First-principles data

Formula; Space group; Functional; Remark; Energy relative to the ordered P4̄m2 structure [meV per atom]
magnesium cadmium zinc telluride Mg₂CdZnTe₄; C2, no. 5; SCAN+rVV10; doubtful: it includes the strain energy of another functional's geometry; -3.381